Q: What does HSE06 ΔSCF on r2SCAN+rVV10 geometries give for a surface N atom (bonded to 2 H and Si, and to Hf of the adsorbate; 0.1 Å above the adsorbate-free surface's top heavy atom) beside reacted HfI4 (split into HfI3 (on N) and I (on Si)) on amorphous Si3N4 with 4.3 NH2 and 4.3 NH per nm² (coverage 0.86 per nm²) (remark: its lab check passed, but had no case like this; one small patch, and a learned potential made the glass; the surface is metastable, as it has a lower form; other products may be lower)?
A: The E_B(N 1s) (adsorbate-free surface E_vac = 0, calibrated to one experimental line) is 403.19 eV and the N 1s CLS relative to the substrate component is 2.11 eV.

Task: estimate the PBE0-D3(BJ)//ωB97X-D3(BJ) result for gaseous Rh(acac)(C2H4) (name: (acetylacetonato)(ethylene)rhodium) (remark: not checked against measurements).
Answer: IP_vert 7.06 eV, adiabatic ionisation energy 6.93 eV, VEA 0.48 eV, adiabatic electron affinity (AEA) 1.02 eV and E(neutral) − E(anion) at the anion's equilibrium geometry 1.76 eV

Task: estimate the rev-vdW-DF2//r2SCAN+rVV10 result for the reaction [CHO2]* + HfCp(NMe2)3 → NMe2* + [CHO2]Hf(C5H5)(NMe2)2* (HfCp(NMe2)3 = (cyclopentadienyl)tris(dimethylamido)hafnium) at a full inhibitor layer of HCOOH (bound by HCOOH → CHO2* + ½ H2; 7.4 per nm²), less one molecule per cell, on clean W(110) surface (1.48 nm² cell) (remark: not checked against measurements).
Answer: adsorbed-product state energy with respect to the isolated reactants -0.21 eV

Q: What does HSE06 on r2SCAN geometries give for a Ga atom (bonded to 4 O; 2.77 Å from the defect) at an O vacancy holding one H (charge +1; as H on metal; the missing O was bonded to 1 In, 1 Ga and 1 Zn; nearest metals In at 1.7 Å, Ga at 2.1 Å, Zn at 2.2 Å, Zn at 2.8 Å and Ga at 3.0 Å) in amorphous InGaZnO4 (cooled at 3 K/ps) (remark: such values missed their lab check; a learned potential made the glass)?
A: The ⁷¹Ga NMR quadrupolar coupling parameter C_Q is 30.7 MHz.